Ti4MnCo3 [P4/mmm]
functional: DFT-r2SCAN
resistivity–mean free path product along the worst axis: 18.1 ×10⁻¹⁶ Ω m²
spin polarisation of the current: 47 %